CdZnSe2 (P-4m2), migration of the Zn vacancy, ion charge: 2, path: the easiest that leads in all three directions; r2SCAN+rVV10 on a learned potential's paths; 3D migration energy E_m restricted to the mobile ion's regular lattice sites 1.75 eV